## sinoite (Si2ON2), substitutional Sr impurity at the Si site
r²SCAN with HSE06 band edges + a polaron self-interaction correction results
remark: the host's gap may be too narrow; the carriers probably lie mostly on the host's atoms
transition level above valence band (-1/-2): 3.52 eV
transition level below conduction band (-1/-2): 3.09 eV

## 1T-HfS2 (P-3m1, trigonal), substitutional Sn impurity at the S site
DD-RSH-CAM results
remark: a charge may not be stable
transition level above valence band (0/-1): 1.87 eV
transition level below conduction band (0/-1): 0.17 eV
transition level above valence band (-1/-2): 1.98 eV
transition level below conduction band (-1/-2): 0.06 eV